{"formula": "Sn5RhU", "sg": "P4/mmm", "xc": "PET-OMat-S (machine-learned potential)", "volume per atom [A^3/atom]": 23.8}